Simulation summary

Ir in Fm-3m, No. 225, cobalt diffusion via vacancies, substituting for Ir, as a complex with a vacant Ir site | RPBE on r2SCAN geometries (remark: not checked against measurements) | migration barrier in all three dimensions 2.20 eV | energy of the highest solute–vacancy exchange transition state above the lowest-energy solute–vacancy pair 1.33 eV | binding energy of the solute–vacancy pair (positive values mean binding) -0.04 eV
beta-Ga2O3 in C2/m, N migration by the interstitial mechanism, path: the lowest for long-range travel along one line, charge +3 | HSE (remark: not checked against measurements) | E_mig 0.61 eV
Ru in P63/mmc, No. 194, tungsten diffusion via vacancies, substituting for Ru, as a complex with a vacant Ru site | optB86b-vdW on r2SCAN geometries (remark: not checked against measurements) | migration barrier in all three dimensions 2.28 eV | energy of the highest solute–vacancy exchange transition state above the lowest-energy solute–vacancy pair 1.75 eV | binding energy of the solute–vacancy pair (positive values mean binding) 0.01 eV
diamond (C), Si_i migration, path: the lowest for long-range travel, charge 0 | HSE (remark: a change of spin could lower the barrier) | E_mig 6.87 eV
Ni2Si in Pnma, No. 62, Si–vacancy pair on the Ni sublattice | r²SCAN (remark: this method missed its lab check on diffusion in compounds) | migration barrier along c 1.45 eV | E_a of diffusion along [001], formation energy included, stoichiometric material at 300 °C 4.52 eV | c-direction migration barrier E_m (reference: lowest metastable intermediate on the path) 1.34 eV
hcp Ti, vacancy-mediated copper diffusion on the titanium sublattice, path: the lowest for long-range travel within one plane | r²SCAN | E_mig 0.99 eV
alpha-Al2O3 in R-3c, Co migration by the interstitial mechanism, path: the lowest for long-range travel within one plane, charge +1 | HSE (remark: not checked against measurements) | E_mig 2.97 eV | migration volume (positive if pressure raises the barrier) 5.8 Å^3
NbB2 in P6/mmm, No. 191, Ru_i migration | PBEsol on r2SCAN geometries (remark: not checked against measurements) | migration energy in the (001) plane 3.11 eV | upper bound on the barrier to 3D long-range migration, E_m 3.40 eV | highest saddle-point energy along the Ru diffusion path relative to bulk Ru 10.00 eV | true interstitial energy above the ground-state configuration on a host lattice site 2.99 eV | activation energy for migration as a true interstitial, with no stop on a host atom's site 0.12 eV